Computed values

| crystal | space group | method | heat of formation [eV/atom] |
|---|---|---|---|
| Cs₂LiInSb₂ | Ibam, #72 | PBE | -0.51 |
| BaCa₂N₂ | P-3m1, #164 | r2SCANh | -0.74 |
| AgTaKr₂Cl₆ | Fm-3m, #225 | r²SCAN | -1.03 |
| CsTlMnCl₆ | F-43m, #216 | r2SCAN+U | -1.40 |